Computed values

crystal & symmetry & case & functional & remark & result \\
\hline
Sc2Ti5MoN8 & C2/m & - & r²SCAN & - & volume 10 Å³/atom \\
CdSc2O4 & Cmcm & (130) surface & r²SCAN & - & adsorption energy of whole CH4 in r2SCAN -0.16 eV \\
CsZn3I7 & P3m1 & Te incorporated on the I sublattice & r2SCAN+rVV10, against HSE06's band edges & - & dopant acceptor level above the valence-band top 0.86 eV; defect's deepest level, from the nearer band edge 0.86 eV \\
Ru3Ge4As3 & Im-3m & (211) surface & r²SCAN & on (211), next to Ru & barrier to splitting adsorbed H2 in r2SCAN 0.15 eV; transition-state energy for splitting H2 in r2SCAN -0.39 eV; energy of H2's fragments side by side in r2SCAN -0.39 eV \\
Cd4Ta3SbO14 & R-3m & - & r²SCAN & - & net moment 0.0 μB/atom \\
ordered Hf0.5Zr0.5O2 & Cmmm & (100) face & r²SCAN & - & surface energy 1.2 J/m2 \\
Co7Ni2 & P-31m & (0001) surface & BEEF-vdW, on RPBE's structures & - & adsorption energy of O by BEEF-vdW -0.09 eV \\
Rb5Li4CuMg2Zn3TeS9 & Imm2 & - & r2SCAN+rVV10 & - & density 3.49 g/cm³; energy above competing phases 23 meV/atom; cohesive energy 3.46 eV/atom \\
Cd2HfSiO6 & P2_1/c & - & DD-r2SCANH with spin-orbit coupling & - & computed band gap 4.8 eV \\
AgSbTeO6 & P312 & - & r²SCAN & - & shear modulus 28 GPa; Young's modulus 77 GPa \\
HfPt5Si & P4/mmm & (113) surface & r²SCAN & - & surface energy 1.9 J/m2 \\
Li4Sr2CaSi2N6 & C2/m & - & HSEsol & - & computed least direct gap 3.33 eV; computed band gap with spin-orbit coupling 3.33 eV; density 3.66 g/cm³; energy above competing phases 12 meV/atom \\